(001) SnCdGe2O6 surface (No. 15), 10.5 Å thin film by HSE12s → electron affinity 3.54 eV
(010) Bi2PdCs2 surface (No. 63), 7.6 Å thin film by r²SCAN → electron affinity 1.65 eV
Cs2HOCl, (010) surface slab, roughly 9 angstroms thick, using the ordered phase's crystallographic axes, outermost cesium atoms replaced by rubidium by HSE → electron affinity 1.11 eV
InScS3 (No. 11), 2D form, 1L by rVV10 → electron affinity 4.88 eV
AgIn2AsSe2 (I-4m2), (100) surface, 8.5 Å film by r²SCAN → electron affinity 4.66 eV
(100) ordered Cd0.5Hg0.5Te surface (No. 62), 11.6 Å thin film by TASK → electron affinity 3.78 eV
InGa3BP5 (R3m), (11-20) surface, 7.6 Å film by GGA-PBEsol → electron affinity 4.29 eV
Cu2HfSSe2 (C2/m), (001) surface, 19.9 Å film by r²SCAN → electron affinity 3.88 eV
(11-20) Al3InP2Sb2 surface (No. 160), 4.2 Å thin film by PBEsol+D3 → electron affinity 3.57 eV
(100) MgC2 surface (No. 136), 15.7 Å thin film by HISS → electron affinity 3.80 eV
(100) CdSr2O3 surface (No. 71), 10.6 Å thin film by GGA-PBEsol → electron affinity 2.89 eV
(100) IrRb4O4 surface (No. 87), 8.2 Å thin film by DFT-LDA (remark: not the ground state) → electron affinity 1.06 eV